Ni(PF3)3 + HI → NiHI(PF3)3 (gas phase, oxidative addition) by ωB97X-D3(BJ) (remark: the path may end in a higher isomer of the product) -> Hirshfeld charge of the nickel atom in the product -0.18 e
Si–Si bond cleavage by aqueous HF2⁻ at the (100)-like SiH(OH)-Si edge site of the H-terminated Si10 cage cluster, 3 additional explicit water molecules, 1 M etchant, associative mechanism by LC-ωPBE-D3(BJ)/SMD//B3LYP-D4 (remark: this method missed its lab check) -> Gibbs energy change ΔG for forming the prereaction complex from the separated reactants at 25 °C 18.0 kJ mol⁻¹, Gibbs energy change at 25 °C on going from the separated reactants to transition state 1 (Si-F formation accompanied by 2 H transfers) 60.5 kJ mol⁻¹, ΔG of the first intermediate (adduct) vs. separated reactants at 25 °C 46.0 kJ mol⁻¹, Gibbs free energy of the second intermediate (bond cleaved, new group on the central atom) relative to the separated reactants at 25 °C 66.2 kJ mol⁻¹, relative Gibbs energy of the third transition state (hydrogen transfer, 25 °C, separated reactants = 0) 70.2 kJ mol⁻¹, ΔG of the product complex vs. separated reactants (25 °C) -61.3 kJ mol⁻¹
gas-phase dissociative electron attachment e⁻ + 1-C4F8 → CF2CFCF2CF2⁻ + F, parent molecule: octafluoro-1-butene by ωB97M-V//ωB97X-D3(BJ) (remark: not checked against measurements) -> thermodynamic threshold (T = 0 K) 3.37 eV
loss of one N(CH3)2 ligand from Al(N(CH3)2)2(Me-amd)* to give Al(N(CH3)2)(Me-amd)* + N(CH3)2* on IrAl(110) (Al/Ir-terminated), Me-amd: N,N'-dimethylacetamidinate by rev-vdW-DF2 -> length of the breaking Al-N bond in the transition state 2.97 Å, TS imaginary mode frequency with a frozen slab (absolute value) 69 cm-1, net Bader charge of the adsorbate at the transition state 0.06 e, ΔZPE‡ (forward) -0.11 eV
bare Ru(0001), N atom (bonded to 2 C and Zr, and to Ru of the surface; one of 3 alike) of intact adsorbed ZrCp(NMe2)3, coverage 0.99 per nm² by RPBE ΔSCF on r²SCAN+rVV10 geometries (remark: not checked against measurements) -> shift in nitrogen 1s binding energy from that of nitrogen bonded to 2 C and Zr in gaseous cyclopentadienyl tris(dimethylamino)zirconium, after addition of the adsorbate-free surface's work function 0.86 eV
C [Fd-3m], N on C's site at the coherent twin boundary on (111), charge +1 by r²SCAN (remark: not checked against measurements) -> ΔE_seg (site adjacent to the fault plane, nearest position, negative = segregation favored) 0.004 eV, segregation energy at the lowest-energy site near the fault (negative = bound) -0.004 eV
α-cristobalite SiO2(101) terminated by 4.9 non-geminal single silanol groups per nm², reaction O-H* + SiCl4 → O-SiCl3* + HCl (first ligand exchange), surface cell area 1.63 nm² by r²SCAN+rVV10 (remark: not checked against measurements) -> binding energy before reaction (negative if bound) -0.41 eV, reaction energy ΔE, separated reactants → separated products -0.48 eV, E(adsorbed products) − E(separated reactants), before desorption -0.93 eV, desorption energy of the volatile product 0.45 eV
a-InGaZnO4 at a low density of 5.53 g/cm³, In atom (neighbours O at 2.05, 2.06, 2.08 and 2.09 Å; nearest metal In at 3.21 Å; 2.26 Å from the defect) at an O vacancy (charge +1; the missing O was bonded to 1 In, 1 Ga and 1 Zn; nearest metals Ga at 1.7 Å, Zn at 1.9 Å, In at 2.3 Å, Ga at 2.8 Å and Ga at 3.3 Å) by LAK on r²SCAN geometries (remark: a learned potential made the glass; this form is never the stable one in HSE06) -> Ns↑ − Ns↓ in the atom's PAW sphere 0.004 electrons, p component of the local spin magnetization in the PAW sphere 0.002 electrons, d-orbital spin population in the atom's PAW sphere 0.004 electrons
solution-phase reaction HF + In(OH)2(NH2)(H2O) → NH3 + InF(OH)2(H2O) (solvent: water), 1 mol dm⁻³ in pure water, undissociated forms, no explicit solvent by PBE0-D3(BJ)/SMD//B3LYP-D4 (remark: checked against only a few measurements; the continuum hydrates HF too weakly) -> reaction free energy at 25 °C -3.6 kJ mol⁻¹
monoclinic hafnium dioxide [No. 14], substitutional In impurity at the Hf site complexed with a substitutional Si impurity at the Hf site (In_Hf–Si_Hf), charge -1, C1 symmetry, local vibrational mode: the highest of 2, mainly a stretch of O-Si by PBEsol at r²SCAN's lattice (remark: its lab check passed, but had no case like this) -> ω_harm 932 cm-1
AlCl3 adsorbed on GaN(0001), with H on three in four of the top Ga atoms, associative (non-dissociative) adsorption at 0.95 nm⁻² by r²SCAN+rVV10 (remark: partly dissociated, with a bond stretched by over 18%; the slab has an unscreened polarization field; a bond of the surface opens) -> surface deformation energy 1.43 eV, adsorbate deformation energy 2.26 eV, interaction energy of the deformed adsorbate and surface -6.04 eV, nonlocal correlation contribution to the adsorption energy (dispersion) -0.45 eV, ΔZPVE upon adsorption 0.03 eV, largest harmonic wavenumber of the adsorbed species 565 cm-1
reaction MoCp(NO)* → Mo(Cp)* + NO* on Mo(111) by harmonic transition-state theory on RPBE//rev-vdW-DF2 (remark: only an estimate, as no saddle converged; a reactant or product has no intact minimum) -> log10 kb (s⁻¹ per site, unit coverages) at 300 °C 1.2
the reaction RuCl(CO)* → RuCl* + CO* on Al-terminated RuAl(100) precovered with 5.6 C per nm², 1.07 nm² cell by r²SCAN+rVV10//rev-vdW-DF2 (remark: the same calculation in rev-vdW-DF2 missed its lab check on clean surfaces' barriers; the surface itself rearranges; the layer rearranges into a higher form than its reference, and a lower one may exist; the barrier may be too high, as the path starts above the reactants' lowest state; the barrier may be too low, as DFT didn't follow the whole path) -> activation energy from the adsorbed reactant 1.66 eV, Ea,rev (from separately adsorbed products) 1.50 eV
Si–N acid hydrolysis with H3O⁺(aq) at SiF2-NH in cyclo-SiF2NH(SiH2NH)2 (Si3N4 cluster model), 3 additional explicit water molecules, 1 M etchant, associative mechanism by ωB97M-V/C-PCM//B3LYP-D4 (remark: this method missed its lab check) -> Gibbs free energy change from the separated reactants to the fourth intermediate (an adduct) at 25 °C 45.6 kJ mol⁻¹, relative free energy ΔG of the adduct IM5 at 25 °C (separated reactants taken as zero) 17.0 kJ mol⁻¹, Gibbs energy of the fifth transition state relative to the separated reactants (Si-O forms, 25 °C) 27.1 kJ/mol, ΔG(isolated reactants → adduct IM6) at 25 °C -29.5 kJ mol⁻¹, Gibbs free energy change ΔG from the free reactants to the 7th intermediate (adduct) at 25 °C 8.5 kJ mol⁻¹, Gibbs energy of the seventh transition state relative to the separated reactants (Si-N breaks, 25 °C) 32.6 kJ/mol
nickel monosilicide (NiSi) [No. 59], averaged over crystallographic orientations, no grain boundaries, Fuchs-Sondheimer p = 0, b > a by r²SCAN + a Boltzmann size-effect model (remark: not checked against measurements; its bulk resistivity comes from a calculation that missed its lab check) -> electrical resistivity as a 5 nm thin film at 295 K 22.6 micro-ohm cm, electrical resistivity as a 10 nm thin film at 295 K 16.5 micro-ohm cm, electrical resistivity as a 20 nm thin film at 295 K 13.0 micro-ohm cm, electrical resistivity as a 50 nm thin film at 295 K 10.9 micro-ohm cm
loss of one Br atom from adsorbed SiBr2Cl2 to the surface, forming SiBrCl2* and Br*, on Si-terminated WSi2(112) in the tetragonal phase by optB88-vdW//rev-vdW-DF2 (remark: the same calculation in rev-vdW-DF2 missed its lab check) -> activation energy from the adsorbed reactant 0.36 eV, transition-state energy relative to the gas-phase reactant -0.24 eV
cyclo[C(CHCH3)CHCHCHCH] adsorbed on Ir(111) precovered with 5.8 O per nm², 1.03 nm² surface supercell by rev-vdW-DF2 (remark: this method missed its lab check on clean surfaces) -> binding energy to the surface (negative if bound) -3.17 eV, ΔΔE_ads vs. clean surface (positive = weaker binding) 0.51 eV
interstitial F at the metastable form of the coincidence interface of IrAl(110) with O-terminated α-quartz SiO2(0001), A = 1.27 nm² per solute, coincidence lattice of 10:6 surface meshes, azimuthal rotation 0°, SiO2 strained by 1.4% and -0.6% by r²SCAN (remark: this method missed its lab check; an idealized interface, with no sites tried inside the SiO2; the partner has distorted; the clean interface may be only metastable; the host has moments that may be an artifact; the conductor would break within itself first; the fracture surfaces are metastable; the bare oxygen-rich face may have a lower form) -> Rice-Wang change in work of separation per solute atom, solute on the IrAl fracture surface (negative if embrittling) -1.52 eV, solute effect on work of separation, ΔW_sep per unit area, solute on the IrAl cleavage surface -0.19 J/m2
vitreous Si4O5N2, reaction Si-O + H2O → Si-OH + H-O of one molecule with one Si-O bond, pre-reaction complex at one representative 1.61 Å Si–O bond, attacked Si coordinated by 3 O and 1 N, leaving O by 2 Si, Si–O–Si angle 149° by r²SCAN+rVV10 (remark: a learned potential made the glass) -> Bader charge on the attacked Si atom 3.23 e, net Bader charge on the departing O -1.64 e, Bader charge on the O atom of the molecule -1.30 e, Bader effective charge of the H atom that undergoes transfer 0.62 e
clean (110) facet of W, full inhibitor layer of 1,2,4-triazole (bound by triazole → C2H3N3*), 1.48 nm² surface unit cell, packing density 2.7 molecules/nm² by r²SCAN+rVV10 (remark: sensitive to the site) -> maximum opening diameter after the weakest-bound molecule is lost 5.7 Å, θ_vdW 0.72, widest opening diameter 3.0 Å, average adsorbate height above the surface (to the top atom of each molecule) 2.8 Å
the reaction Al(CH3)3* + ScCl3* → Al(CH3)3Cl* + ScCl2* on Al/Sc-terminated Al3Sc(111) by RPBE//rev-vdW-DF2 (remark: only an estimate, as no saddle converged) -> ΔE‡ from the separately adsorbed reactants 0.96 eV
antipolar Pbca phase of HfO2 with 12.5% of the cations replaced by La, another 6.25% by Ce and 3.12% of the O atoms removed for charge compensation, zero stress, one Hf26La4Ce2O62 special quasirandom structure (SQS) by r²SCAN+rVV10 (remark: not checked against measurements; the polar phase is strongly distorted) -> ΔE relative to the polar Pca2_1 phase 5.7 meV per formula unit
gas-phase dissociation AlBr3(OMe2) → AlBr3 + Me2O by ωB97M-V//ωB97X-D3(BJ) (remark: not checked against measurements) -> ΔE_diss(0 K) 1.36 eV
free pair of neutral oxygen and selenium atoms, spin-polarized (unrestricted), lowest state found by scalar-relativistic r²SCAN -> mean-square total spin ⟨S²⟩ at a distance of 0.15 Å 0.00, mean-square total spin ⟨S²⟩ at a distance of 0.2 Å 0.00, mean-square total spin ⟨S²⟩ at a distance of 0.25 Å 0.00, mean-square total spin ⟨S²⟩ at a distance of 0.3 Å 2.00, mean-square total spin ⟨S²⟩ at a distance of 0.35 Å 2.00, mean-square total spin ⟨S²⟩ at a distance of 0.4 Å 2.00